Computed values

* Ti4CrC2N3 in I4mm: MACE-MPA-0 (machine-learned potential) (remark: not the ground state) shear modulus (Hill average) 172.3 GPa, Young's modulus (Hill average) 421.6 GPa, elastic constant C11 502.8 GPa, elastic constant C12 171.0 GPa, elastic constant C13 106.8 GPa, elastic constant C33 516.9 GPa